DFT results

At the mBEEF level, a (101)-oriented surface of Ag4 Pd1 Zn5 in P4/mmm (t_film = 6.0 Å) shows a mean density of states in a window of roughly ±0.2 eV centred on EF of 0.359 states/eV per atom. According to PBEsol, Ba1 Co2 Ga5 in Immm has a mean density of states in a window of roughly ±0.2 eV centred on EF of 0.576 states/eV per atom. According to AM05, a neutral vacant Al site (site 1 of 2) in Al2 Ga3 N8 Sc3 in P-4 (pure-element reservoirs, 32-atom supercell) (remark: doubtful: it includes the strain energy of another functional's geometry) has a defect formation energy of 8.8 eV. At the r2SCAN level, Ge incorporated on the As sublattice (site 1 of 2) in As2 Ga5 N2 Sb1 in R3m (1 of 8 replaced) (remark: doubtful: the moment doesn't fit the electron count, so bands are partly filled on this k-mesh) shows a net spin magnetization integrated over the cell of 0.539 μ_B and a highest spin magnetic moment among all atomic sites of 0.079 μ_B. At the PBEsol level, a (100)-oriented surface of In2 P1 Sb1 in Ima2 (t_film = 10.9 Å) shows a CBM depth below vacuum of 4.2 eV. At the HSE06 level, Ir2Co3Ag in P3m1 shows a mean density of states in a window of roughly ±0.2 eV centred on EF of 0.389 states/eV per atom, a spin polarisation in the vicinity of the Fermi level of -8.06 % and a highest spin magnetic moment among all atomic sites of 2.243 μ_B. According to r2SCAN, a (110)-oriented surface of Ge1 Ni1 Rh2 in Fm-3m (t_film = 6.2 Å) has an average nearest-neighbour interatomic distance of 2.516 angstrom, a separation of the film's two opposite outermost atomic planes of 4.345 angstrom and a shortest interatomic contact of 2.466 angstrom. According to AM05, Cr2NiB2 in P4/mbm has a mean density of states in a window of roughly ±0.4 eV centred on EF of 0.733 states/eV per atom. According to r2SCAN+rVV10, a (001)-oriented surface of O3 Pb2 in P2_1/c (t_film = 10.8 Å) has a surface energy per unit area of 0.9 J m-2. According to r2SCAN, In incorporated on the Ir sublattice in Ir1 Sn2 in Fm-3m (1 of 8 replaced) has a mean density of states in a window of roughly ±0.4 eV centred on EF of 0.324 states/eV per atom. At the vdW-DF2 level, a (100)-oriented surface of Ge2 Nd1 Ru2 in I4/mmm (t_film = 6.3 Å) (remark: doubtful: it includes the strain energy of another functional's geometry) shows a surface energy per unit area of 1.4 J m-2. At the PBEsol level, Ge incorporated on the Co sublattice in L21 MnCo2Sn (x_Ge = 25%) (remark: doubtful: the cells may differ in a second way, such as a distortion that only some of them made, so their differences needn't come from the stated change) shows a mean density of states in a window of roughly ±0.4 eV centred on EF of 0.821 states/eV per atom, a spin polarisation in the vicinity of the Fermi level of -17.81 %, a net spin magnetization integrated over the cell of 8.861 μ_B and a highest spin magnetic moment among all atomic sites of 3.123 μ_B. According to r2SCAN+SOC, a neutral Sr self-interstitial in Cu1 Sr1 in Pnma (periodic cell with 32 atoms) has a mean density of states in a window of roughly ±0.4 eV centred on EF of 0.564 states/eV per atom. According to vdW-DF-cx, Cr incorporated on the Ge sublattice in thortveitite-type In2Ge2O7 in C2/m (1 of 8 replaced) has a computed largest spacing between adjacent energy levels near the Fermi level of 1.649 eV and a computed gap between the highest occupied and lowest unoccupied levels of 0.105 eV. As measured, undoped In2Ge2O7 (C2/m) has a band gap of 4.43 eV. At the SevenNet-l3i5+D3(BJ) (machine-learned potential) level, Cl2 Pt1 S2 in C2/m (remark: doubtful: it relaxed to a cell whose proportions differ from the given one's by over 8%; without LO-TO splitting) shows a highest Γ-point phonon frequency of 461 cm^-1. At the HSEsol level, a (100)-oriented surface of Cl5 Cs1 Pb2 in Immm (t_film = 6.5 Å) shows a valence band maximum below the vacuum level of 6.7 eV. According to r2SCAN+D3(BJ), S incorporated on the Se sublattice (3-fold site) in Bi1 Sb5 Se2 Te7 in P3m1 (1 of 6 replaced) has a unit-cell parameter a of 4.239 angstrom, a lattice parameter c of 30.57 angstrom, an average distance from the dopant site to its 3 nearest neighbors of 2.707 angstrom and an atomic volume change ΔΩ/Ω0 of -0.352 %. According to PBEsol, a (100)-oriented surface of Al3 Cu1 Ru2 in P4/nmm (t_film = 8.5 Å) has a mean density of states in a window of roughly ±0.2 eV centred on EF of 0.539 states/eV per atom. At the TM level, Zn substituting for Li in LiNbO2 in P63/mmc (1 in 8) (remark: doubtful: it includes the strain energy of another functional's geometry) shows a substitution energy of 4.5 eV. According to PBEsol, a thin (101)-oriented layer of Au2 Ca2 La1 (roughly 8 angstroms thick, using the ordered phase's crystallographic axes, outermost calcium atoms replaced by barium) has a workfunction of 2.6 eV. At the rVV10 level, an isolated sheet of Br1 H1 Hf1 Se1 in R3m (2 monolayers) shows a directionally averaged hole effective mass (harmonic mean) of 0.579 mₑ. At the r2SCAN level, a (100)-oriented surface of Ca1 La2 N4 Th1 in I4/mmm (t_film = 12.8 Å) shows a CBM depth below vacuum of 1.7 eV. According to HSEsol, Zn incorporated on the Cu sublattice in Ag3 Co2 Cu1 Sn2 in R-3m (1 of 4 replaced) (remark: doubtful) has a spin polarisation in the vicinity of the Fermi level of -13.49 %, a net spin magnetization integrated over the cell of 15.2 μ_B and a highest spin magnetic moment among all atomic sites of 1.966 μ_B. According to PBEsol, Ca1 Fe2 P1 Si1 in I4mm has an elastic stiffness c33 of 162.1 GPa, an elastic stiffness c44 of 93.43 GPa, a Poisson's ratio from the Hill-averaged bulk and shear moduli of 0.205, a speed of sound (longitudinal, polycrystalline) of 6.977 km/s, an aggregate shear-wave velocity VS of 4.249 km/s and a Debye temperature from elastic constants of 576.8 K.